DD-PBE0 run on chlorine substituting for oxygen in amorphous InGaZnO4, O site with d(O–Zn) = 1.97 Å and d(O–In) = 2.06, 2.20, 2.21 Å in the defect-free cell (remark: a learned potential made the glass; not checked against measurements; one site in one model) finished: Fermi level, counted upwards from the conduction band minimum, at which the ion takes two electrons and parts into a neutral O vacancy and a distant ion (charge +1) = -0.48 eV